First-principles data

platinum complex Pt(cyclo-CH2CH2CHCHCH2CHCHCH)(CH3)2 adsorbed on the (111) face of Pt by rev-vdW-DF2 (remark: an adsorbate's ring lies on the surface, and has nearly left its metal) => shortest adsorbate-surface Pt-Pt bond length 2.64 Å, smallest bond length between C of the adsorbate and Pt of the surface 2.10 Å, longest Pt–C bond in the adsorbed species 2.08 Å, longest C-C bond length in the adsorbate 1.54 Å